Calculated properties

compound & space group & system & method & remark & substitution energy [eV] \\
\hline
HfTa$_2$C$_3$ & P$\bar{3}$m1 & Ti-on-Hf substitution (Ti$_{Hf}$), on 1 of 4 sublattice sites & PBE & - & 0.3 \\
SiGe & R$\bar{3}$m & C-on-Ge substitution (C$_{Ge}$), on 1 of 14 sublattice sites & MACE-MPA-0 (machine-learned potential) & - & 1.8 \\
AlN & - & C-on-N substitution (C$_{N}$), doped at 1 in 24, biaxially strained by +2.4% in the (0001) plane & r2SCAN+D3(BJ)-ATM & - & 4.7 \\
Y$_2$AlSi$_2$ & C2/m & Zn-on-Si substitution (Zn$_{Si}$), on 1 of 14 sublattice sites & r2SCAN+SOC & doubtful: it includes the strain energy of another functional's geometry & 1.0 \\
pyrite-type PdSe$_2$ & - & Bi-on-Se substitution (Bi$_{Se}$), on 1 of 16 sublattice sites & rVV10 & - & -0.1 \\
ZnS & P3m1 & Bi-on-S substitution (Bi$_{S}$), on 1 of 18 sublattice sites & PBE & - & 3.7 \\
GeBi2Te4 & - & Sb substituting for Te (3-fold site) in a sheet, 1 in 16 & PBE & - & 1.2 \\
CdI2-type PtSe$_2$ & - & I-on-Se substitution (I$_{Se}$), on 1 of 18 sublattice sites & LDA & doubtful: it includes the strain energy of another functional's geometry & 0.6 \\
tetragonal ZrOS & P4/nmm & Se substituting for S, 1 in 8 & r2SCAN & - & 0.6 \\
WReO$_6$ & P4/mmm & Nb-on-Re substitution (Nb$_{Re}$), on 1 of 4 sublattice sites & PBE & doubtful: it includes the strain energy of another functional's geometry & -2.3 \\
MgZn$_3$O$_4$ & Amm2 & Al-on-Zn substitution (Al$_{Zn}$) (site 1 of 2), on 1 of 12 sublattice sites & AM05 & doubtful: it includes the strain energy of another functional's geometry & -2.2 \\
RuNiSi$_4$ & P4/mmm & Ir-on-Ru substitution (Ir$_{Ru}$), on 1 of 4 sublattice sites & LDA & doubtful: it includes the strain energy of another functional's geometry & -0.6 \\
CuBrI & P$\bar{4}$m2 & S-on-Br substitution (S$_{Br}$), on 1 of 8 sublattice sites & PBE+D3(BJ) & - & 1.3 \\
WMoS$_4$ & P$\bar{6}$m2 & vanadium-on-W substitution, on 1 of 4 sublattice sites & r2SCAN+D3(BJ) & - & -0.2 \\
YBi2O4Br & P4/mmm & I substituting for Br, 1 in 4 & PBE & doubtful: it includes the strain energy of another functional's geometry & 0.6 \\
LaB6 & Pm-3m & Hf substituting for La, 1 in 4 & r2SCAN & - & 4.4 \\